Formula & Symmetry & System & Functional & Average DOS within approximately ±0.2 eV of the Fermi level [states/eV per atom] \\
\hline
AuAg4 & I4/m & (110) surface, 9.1 Å film & DFT (PBEsol) & 0.314 \\
Ba2In2Bi2P & C2/m & - & r2SCAN+D3(BJ) & 0.257 \\
Sc3Ru2IrAl3 & P-62m & (10-10) surface, 5.9 Å film & HSE06 hybrid DFT & 0.437 \\
rhombohedral In2SSc2 & R-3m, no. 166 & (11-20) slab, thickness t = 3.5 Å & DFT-LDA & 1.169 \\